First-principles data

## niobium-doped 2H-WS2 (P63/mmc) at a doping level of 5.7×10²⁰ atoms/cm³ (3.12% W-site substitution), non-SOC calculation, bulk layered phase, ordered array of charge-neutral dopants, undoped lattice constants from r2SCAN+rVV10
TASK on r²SCAN+rVV10 geometries results
remark: not checked against measurements
energy of the conduction valley at 0.25 of the way from K to H relative to the band edge (undoped host): 0.022 eV
change on doping in the energy of the conduction valley at 0.25 of the way from K to H relative to the band edge: 0.022 eV

## 2H-MoSe2 (P63/mmc) with Ta on 12.5% of the Mo sites (2.0×10²¹ cm⁻³), bulk layered crystal, periodic array of neutral dopants, at the undoped r2SCAN+rVV10 lattice, no spin-orbit coupling
LAK on r²SCAN+rVV10 geometries results
remark: not checked against measurements
energy of the conduction valley at 0.25 of the way from K to H relative to the band edge (undoped host): 0.172 eV
change on doping in the energy of the conduction valley at 0.25 of the way from K to H relative to the band edge: 0.022 eV
depth of the valence valley at K below the valence band edge (undoped host): 0.315 eV
change on doping in the depth of the valence valley at K below the valence band edge: 0.051 eV

## chlorine-doped 2H-WS2 (P63/mmc) at a doping concentration of 2.3×10²¹ cm⁻³ (6.25% of S sites), non-SOC calculation, bulk layered phase, ordered array of charge-neutral dopants, undoped lattice constants from r2SCAN+rVV10
LAK on r²SCAN+rVV10 geometries results
remark: not checked against measurements; dopant states pin the Fermi level, so the carrier count is an estimate
energy of the conduction valley at 0.25 of the way from K to H relative to the band edge (undoped host): 0.162 eV